1. ScNO₄ (I4₁/amd): PBEsol conduction-band effective mass 0.95 mₑ
2. 2H delafossite copper indium oxide: AM05 conduction-band effective mass 0.50 mₑ
3. ordered MoSe₁.₅Te₀.₅ (P3̄m1): WC (remark: doubtful: the gap is so narrow that the bands may be inverted) conduction-band effective mass 0.56 mₑ
4. Ga2AlBN4 (Pm): mBJ conduction-band effective mass 0.34 mₑ
5. TaOBr₃ (tantalum oxide tribromide) (C2/m): r²SCAN conduction-band effective mass 1.99 mₑ
6. ordered TlCl₀.₈I₀.₂ (P4/mmm): LDA (remark: doubtful) conduction-band effective mass 0.78 mₑ
7. CsLiSO (P3m1), on the lattice of RbLiSO: PBE conduction-band effective mass 0.71 mₑ
8. Sc₃InAl₂N₆ (C2), uniaxial strain ε = -3% along [001]: r²SCAN conduction-band effective mass 0.48 mₑ
9. CuBiO₂ (P3m1): PBE conduction-band effective mass 0.52 mₑ
10. ordered Ba₀.₅Sr₀.₅TiO₃ (Fm3̄m), uniaxial strain ε = +1% along [110]: LDA conduction-band effective mass 0.55 mₑ
11. LaYAl₂O₆ (R32), (0001) biaxial strain, ε_∥ = +2.4%, ε_⊥ = 0: PBEsol conduction-band effective mass 1.48 mₑ
12. SnBiSbTe₄, nanosheet: PBE conduction-band effective mass 0.11 mₑ
13. Ge₃N₄ (trigermanium tetranitride) (I4̄3d), (110) biaxial strain, ε_∥ = -2.25%, ε_⊥ = 0: PBE conduction-band effective mass 0.22 mₑ
14. Ag₅Ti₂F₁₃ (C2/m), (001) biaxial strain, ε_∥ = +1.5%, ε_⊥ = 0: PBEsol conduction-band effective mass 0.81 mₑ
15. Na₂PbO₂ (sodium plumbite) (C2/c): PBE conduction-band effective mass 0.82 mₑ
16. MgGeO₃ (magnesium metagermanate) (P4mm), P = 1.5 GPa: revPBE+D3(BJ) conduction-band effective mass 0.25 mₑ